DFT results

DFT (r2SCAN) predicts that MgAg<sub>2</sub>Li<sub>2</sub>F<sub>6</sub> [No. 12] has an electron mass (at 5° from the normal to the ab plane) of 0.61 m_e, an electron mass (along b) of 0.75 m_e and an electron mass (at 5° from a) of 0.84 m_e.

r²SCAN+rVV10 predicts that PdK<sub>2</sub>Cl<sub>4</sub> [No. 123] has an electron mass (in the ab plane) of 0.74 m_e and an electron mass (along c) of 8.1 m_e.

r²SCAN+rVV10 gives C<sub>17</sub>H<sub>16</sub>N<sub>2</sub> [No. 2] an electron mass (at 7° from [10−1]) of 2.9 m_e, an electron mass (at 22° from [1−11]) of 9.9 m_e and an electron mass (at 19° from [111]) of 20 m_e.

r²SCAN+U gives BiMoF6 [R-3] an electron mass (in the ab plane) of 0.89 m_e and an electron mass (along c) of 0.81 m_e.

DFT (r2SCAN) gives ordered Sr<sub>0.5</sub>Ca<sub>0.5</sub>HfO<sub>3</sub> [No. 26] an electron mass (along a) of 0.66 m_e, an electron mass (along c) of 0.95 m_e and an electron mass (along b) of 1.1 m_e.

r²SCAN+rVV10 predicts that MgPbCaCl<sub>6</sub> [No. 163] has an electron mass (in the ab plane) of 1.2 m_e and an electron mass (along c) of 1.3 m_e.

r²SCAN+U predicts that NiHg<sub>2</sub>TeO<sub>6</sub> [No. 148] has an electron mass (in the ab plane) of 0.19 m_e and an electron mass (along c) of 0.23 m_e.

DFT (r2SCAN) gives Au<sub>2</sub>Cs<sub>3</sub>Br [No. 71] an electron mass (along b) of 0.48 m_e, an electron mass (along c) of 0.63 m_e and an electron mass (along a) of 0.66 m_e.

r²SCAN+rVV10 gives SrBa<sub>2</sub>As<sub>2</sub> [No. 14] an electron mass (along b) of 0.86 m_e, an electron mass (at 11° from c) of 1.3 m_e and an electron mass (at 11° from the normal to the bc plane) of 1.5 m_e.

r²SCAN+rVV10 predicts that C2H6N8O5 [P-1] has an electron mass (at 13° from the normal to the bc plane) of 2.8 m_e and an electron mass (at 9° from [01−1]) of 6.6 m_e.

r²SCAN+rVV10 gives UCu<sub>2</sub>Rb<sub>2</sub>Se<sub>4</sub> [No. 12] an electron mass (along b) of 3.9 m_e and an electron mass (at 9° from a) of 39 m_e.

DFT (r2SCAN) predicts that VNaIO<sub>6</sub> [No. 149] has an electron mass (in the ab plane) of 5.3 m_e.